DFT results

* Li₃AgI₄ (Amm2): PBEsol lowest zone-center optical phonon frequency (negative if imaginary) 23.37 cm⁻¹, orientationally averaged electronic relative permittivity ε_r,∞ 3.754, polarization-averaged long-wavelength refractive index 1.938
* Mg2Ta3O8 (C2/m): r²SCAN (remark: doubtful: a missing or small moment may come from starting with too little spin, or none) density of electronic states g(E) within roughly 0.4 eV on either side of the Fermi level 0.226 states/eV per atom
* NaLi₂Ba₃SbBi₂ (Cm): r²SCAN (remark: doubtful: it includes the strain energy of another functional's geometry) formation enthalpy -0.99 eV atom⁻¹
* Mn₃Fe₆Ni₄Pd₂ (P1̄): PBEsol (remark: doubtful) formation enthalpy 0.05 eV atom⁻¹
* KIn₂GaI₄ (P2/m): LDA computed minimum direct energy gap 1.409 eV
* HfZr₂Pt₄Ge₄ (Immm): PBEsol Debye temperature Θ_D from the average sound velocity 306.4 K
* Mg₂MnN₃ (P1̄), uniaxial strain ∥ [001]: -2%: PBEsol largest on-site spin moment 0.936 μ_B, total energy per atom referenced to zero strain 1.330 meV/atom, uniaxial stress σ (positive in tension) -2.091 GPa
* Cu5PtNi2 (I4/mmm): r²SCAN bulk modulus B 192 GPa
* ZnMn₂CrO₆ (R3): vdW-DF-cx density of electronic states g(E) within roughly 0.2 eV on either side of the Fermi level 0.275 states/eV per atom, degree of spin polarisation around E_F 88.38 %, largest on-site spin moment 3.047 μ_B
* YScAu2Pb2 (P3m1): PET-MAD-S 1.6 (machine-learned potential) lowest zone-center optical phonon frequency (negative if imaginary) 49.17 cm⁻¹
* InAlGe₂O₇ (C2/m): PBEsol median energy of optical excitations 9.674 eV
* C₆H₆N₂O₂ (Pna2₁), external pressure of 4 GPa: HSE06+D3 (remark: without LO-TO splitting) highest Γ-point phonon frequency 3486 cm⁻¹